Simulation summary

- monoclinic Nb6C5 (C2/m), In substituting for Nb (site 1 of 2), 1 in 18: SG4 density of states within about 0.4 eV of the Fermi level 0.331 states/eV per atom
- Co3Pt3Cu (R3m): r²SCAN density of states within about 0.4 eV of the Fermi level 0.853 states/eV per atom, spin polarisation near the Fermi level -60.32 %, largest spin moment on one atom 2.121 μB
- V₂CoNiSi₂ (vanadium cobalt nickel silicide) (R-3m, #166): LDA density of states within about 0.4 eV of the Fermi level 0.908 states/eV per atom, spin polarisation near the Fermi level 12.95 %, largest spin moment on one atom 0.805 μB
- stannite copper cadmium germanium sulfide, (100) surface plane, 5.5 Å film: PBEsol surface energy 0.80 J/m2
- Nb5WC3 (P3m1), Mo substituting for W, 1 in 4: BEEF-vdW (remark: doubtful: it includes the strain energy of another functional's geometry) substitution energy -0.10 eV
- VRhAs (Pnma), (100) surface, 12.1 Å film: PBEsol (remark: doubtful) surface energy 1.84 J/m2
- V₂ZnN (vanadium zinc nitride) (P6₃/mmc, #194), (10-10) surface plane, 9.9 Å film: HSE06 (remark: doubtful: it includes the strain energy of another functional's geometry) surface energy 2.63 J/m2
- CaYAgIn intermetallic (F-43m, #216), neutral Y-on-Ca antisite, 32-atom cell, from the pure elements: PBEsol formation energy -0.23 eV
- Ga6Al2As7Sb (Cm): AM05 (remark: doubtful: it includes the strain energy of another functional's geometry) formation energy -0.30 eV/atom
- TaBaSbO₆ (P312, #149): HSE06 shear modulus (Hill average) 40.83 GPa, Young's modulus (Hill average) 107.1 GPa, energy of mixing from BaTa2O6 and BaSb2O6 in the P-31m structure 34.80 meV/atom, Poisson's ratio (Hill average) 0.312, longitudinal speed of sound in a polycrystal 4.881 km/s, transverse speed of sound in a polycrystal 2.554 km/s
- TlI₃ (thallium(I) triiodide) (Pnma, #62), (010) surface plane, 9.3 Å film: PBEsol electron affinity 4.53 eV
- PdSi (palladium monosilicide) (P4/nmm, #129): HSE06 theoretical band gap 0.00 eV [experiment: PdSi (B31, Pnma): band gap = 0 eV (a metal, no gap)]
- Sc₂Co₁₂P₇ (scandium cobalt phosphide) (P-6, #174), neutral Sc monovacancy (18-fold site), 42-atom cell: PBEsol net spin moment of the cell 6.841 μB, largest spin moment on one atom 0.537 μB
- Y₂CI₂, substitutional Hf on the Y site in a sheet, 1 in 14: r²SCAN (remark: doubtful) work function 4.30 eV
- Zr₃TiMo₄Ge₄ (zirconium titanium molybdenum germanide) (Pm, #6): LDA (remark: doubtful: it includes the strain energy of another functional's geometry) energy of mixing from ZrMoGe and TiMoGe in the Pnma structure 9.628 meV/atom
- Ta5Rh4Pd (P4/mmm), (101) surface, 5.6 Å film: HSE06 theoretical band gap 0.00 eV